First-principles data

WPtCd (P4/nmm), +3% biaxial strain in the (001) plane, other dimensions held
functional: hybrid DFT (HSE06)
remark: without LO-TO splitting
highest phonon wavenumber at q = 0 (without LO–TO splitting): 209 cm-1

HfTi2Au (P4/mmm), on the lattice of HfZr2Au
functional: PET-OMat-S (machine-learned potential)
remark: without LO-TO splitting
highest phonon wavenumber at q = 0 (without LO–TO splitting): 175 cm-1

SnZnNa2Te4 (I-4)
functional: DFT (PBEsol)
remark: without LO-TO splitting
highest phonon wavenumber at q = 0 (without LO–TO splitting): 190 cm-1

AgPt3 (Cmmm)
functional: DFT (LDA)
remark: without LO-TO splitting
highest phonon wavenumber at q = 0 (without LO–TO splitting): 227 cm-1

In2RhIr (Fm-3m)
functional: DFT (PBEsol)
remark: without LO-TO splitting
highest phonon wavenumber at q = 0 (without LO–TO splitting): 173 cm-1

hafnium germanate (Pmn2_1)
functional: PET-OMat-S (machine-learned potential)
remark: without LO-TO splitting
highest phonon wavenumber at q = 0 (without LO–TO splitting): 781 cm-1

RhMnCaP2 (I-4m2), +0.5% [100] uniaxial strain
functional: hybrid DFT (HSE06)
remark: without LO-TO splitting
highest phonon wavenumber at q = 0 (without LO–TO splitting): 403 cm-1

Zr2Zn3Ge (Pmm2)
functional: DFT (r2SCAN)
remark: without LO-TO splitting
highest phonon wavenumber at q = 0 (without LO–TO splitting): 274 cm-1

MoSi2-type PdTi2 (I4/mmm)
functional: hybrid DFT (HSE06)
remark: without LO-TO splitting
highest phonon wavenumber at q = 0 (without LO–TO splitting): 329 cm-1

TaZrSi (I4/mmm), strained +3% in shear between [001] and [100]
functional: hybrid DFT (HSE06)
remark: without LO-TO splitting
highest phonon wavenumber at q = 0 (without LO–TO splitting): 357 cm-1

ordered AlP0.5Sb0.5 (Pmc2_1), -1% (001) biaxial strain
functional: DFT (r2SCAN)
remark: without LO-TO splitting
highest phonon wavenumber at q = 0 (without LO–TO splitting): 428 cm-1

VNb2TaC4 (Pmm2)
functional: PET-OMat-S (machine-learned potential)
remark: without LO-TO splitting
highest phonon wavenumber at q = 0 (without LO–TO splitting): 692 cm-1

CuTi2Ge (P4/mmm)
functional: DFT (PBEsol)
remark: without LO-TO splitting
highest phonon wavenumber at q = 0 (without LO–TO splitting): 327 cm-1

titanium disulphide (P4_2/mnm)
functional: vdW-DF3-opt2
remark: without LO-TO splitting
highest phonon wavenumber at q = 0 (without LO–TO splitting): 399 cm-1

ZrCoNiSi2 (I-4m2), +2% uniaxial strain along [001], other dimensions held
functional: DFT (r2SCAN)
remark: without LO-TO splitting
highest phonon wavenumber at q = 0 (without LO–TO splitting): 467 cm-1

K2NaInI4 (P2/m)
functional: DFT (PBEsol)
remark: without LO-TO splitting
highest phonon wavenumber at q = 0 (without LO–TO splitting): 132 cm-1